PdZnSb₂ [P-3m1] by SevenNet-l3i5 (machine-learned potential) (remark: without LO-TO splitting) -> highest-frequency Γ mode without LO–TO splitting 172 cm⁻¹
cubic NaAg$_3$ZrSe$_4$ [P$\bar{4}$3m] by DFT-r2SCAN (remark: without LO-TO splitting) -> highest-frequency Γ mode without LO–TO splitting 269 cm⁻¹